Calculated properties

- GaN, W<sub>Ga</sub> center, charge +1, spin 1, about C3v symmetry, nucleus: W with 4 N at 1.98 to 2.03 Å, part of the defect and with the most spin: r²SCAN on HSE06 geometries (remark: transition-metal guests' couplings missed their lab check; the orbital term is left out, and may be large; the isotropic part lacks core polarization; in a test radical the isotropic part was over 25% off the all-electron value) axial ¹⁸³W hyperfine coupling b (A∥ = a + 2b) 4.35 MHz
- monoclinic HfO2 (P21/c), La on Hf's site next to W on Hf's site, charge -2, spin 3/2, about C1 symmetry, nucleus: W with 6 O at 2.03 to 2.20 Å, part of the defect and with the most spin: PBEsol on HSE06 geometries (remark: transition-metal guests' couplings missed their lab check; the orbital term is left out, and may be large; the isotropic part lacks core polarization) axial ¹⁸³W hyperfine coupling b (A∥ = a + 2b) 2.23 MHz
- HfZrO4 (Pc), Ga on Hf's site next to W on Hf's site, polar orthorhombic phase, Hf and Zr in alternate (001) planes, charge 0, spin 1/2, about C1 symmetry, nucleus: W with 7 O at 1.89 to 2.28 Å, part of the defect and with the most spin: r²SCAN on HSE06 geometries (remark: transition-metal guests' couplings missed their lab check; the orbital term is left out, and may be large; the isotropic part lacks core polarization; in a test radical the isotropic part was over 25% off the all-electron value) axial ¹⁸³W hyperfine coupling b (A∥ = a + 2b) -30.9 MHz
- Si, W<sub>Si</sub> center, charge -1, spin 1/2, about D2d symmetry, nucleus: W with 4 Si at 2.41 Å, part of the defect and with the most spin: r²SCAN on HSE06 geometries (remark: transition-metal guests' couplings missed their lab check; the orbital term is left out, and may be large; the isotropic part lacks core polarization; in a test radical the isotropic part was over 25% off the all-electron value) axial ¹⁸³W hyperfine coupling b (A∥ = a + 2b) 9.17 MHz